Simulation summary

Formula & Symmetry & System & Functional & Remark & Substitutional energy [eV] \\
\hline
MgHf₅Ir₆ & No. 12 & substitutional iron on the iridium site (Fe_Ir) (next to 6 Hf, 4 Ir and 2 Mg), 1 in every 12 substituted & r2SCAN+rVV10 & - & 1.79 \\
wurtzite InN & P63mc & As substituting for In, 1 in 24 & r2SCAN+D4 & - & 2.08 \\
ordered Zr₂Ga₀.₅Al₀.₅ & No. 124 & substitutional lead on the gallium site (Pb_Ga), 1 in every 4 substituted & r²SCAN & - & 0.72 \\
ScFe₄Ga & No. 216 & substitutional niobium on the scandium site (Nb_Sc), 1 in every 4 substituted & PET-OMat-S (machine-learned potential) & - & 0.13 \\
ordered Sn₀.₁Ge₀.₂Si₀.₇ & No. 44 & substitutional cobalt on the silicon site (Co_Si) (site 4 of 7), 1 in every 35 substituted & HSE & doubtful: it includes the strain energy of another functional's geometry & 2.18 \\
wurtzite ZnS & P63mc & Cr substituting for Zn, 1 in 18 & HSE & doubtful: it includes the strain energy of another functional's geometry & 0.97 \\
Co5Ni3 & Cmmm & Pt substituting for Co (site 1 of 3), 1 in 20 & GGA-PBEsol & - & -0.12 \\
KNaLaNbO₅ & No. 129 & substitutional ruthenium on the niobium site (Ru_Nb), 1 in every 4 substituted & GGA-PBEsol & doubtful: the cell isn't fully relaxed & 7.33 \\
Ti₂VFe & No. 123 & substitutional tantalum on the vanadium site (Ta_V), 1 in every 8 substituted & LDA & doubtful: it includes the strain energy of another functional's geometry & 0.03 \\
ZrRuRhGa & F-43m & Hf substituting for Zr, 1 in 8 & r2SCAN+D3(BJ) & doubtful: it includes the strain energy of another functional's geometry & -0.17 \\
Cr2NbMoN4 & P3m1 & C substituting for N (next to 3 Cr and 3 Nb), 1 in 16 & PET-OMat-S (machine-learned potential) & - & 1.06 \\
selenium monosulfide (SeS) & No. 19 & substitutional chlorine on the selenium site (Cl_Se) (site 2 of 2), 1 in every 16 substituted & MACE-MPA-0+D3(BJ) (machine-learned potential) & - & -0.18 \\